Within r²SCAN, NbTa2N3 (Amm2, orthorhombic) is found to have a N(E) within ~0.4 eV of EF of 0.062 states/eV per atom.

Within AM05, SrNbO3 (I4/mcm) is found to have a N(E) within ~0.4 eV of EF of 0.257 states/eV per atom.